Experimentally, NiSi (Pnma) has a formation enthalpy of -0.464 eV/atom (298 K). r²SCAN predicts that NiSi (nickel monosilicide) (C2/m) has a formation energy from the elements of -0.40 eV per atom.

r²SCAN gives Sr2NiRuIn4 (Amm2) a mean Bader effective charge QB of Sr of 1.33 e, a mean Bader effective charge QB of Ni of -0.76 e, a mean Bader effective charge QB of Ru of -1.07 e and a mean Bader effective charge QB of In of -0.21 e.

r²SCAN gives Fe5Rh3 (Cmmm) an elastic modulus c44 of 82.0 GPa, an elastic modulus c55 of 123 GPa and an elastic modulus c66 of 125 GPa.

r²SCAN gives RhMg2Si2 (P4/mbm) an average interband ε₂ between 800 and 2500 nm of 8.4.